DFT results

At the Boltzmann equation in the hybrid HSE06 level, ScAlTeO<sub>6</sub> (P-31c, #163) shows a proportion of lattice thermal conductivity due to interband phonon tunnelling at 300 K (Boltzmann transport, HSE06) of 2.38 %, an anisotropy factor κ<sub>lat</sub>(max)/κ<sub>lat</sub>(min) at T = 300 K from the BTE with the HSE06 hybrid functional of 1.38, a lattice thermal conductivity along the least conductive direction at 300 K (BTE, HSE06) of 10.26 W m-1 K-1, a mean frequency-normalised phonon linewidth at 300 K from HSE06 Boltzmann transport of 0.86 % and an average lattice thermal conductivity at 300 K (HSE06) of 12.9 W m-1 K-1.
According to DFT (PBEsol), La<sub>6</sub>AuIn<sub>2</sub> (P-62m, #189) has a V/N of 30.2 Å^3/atom.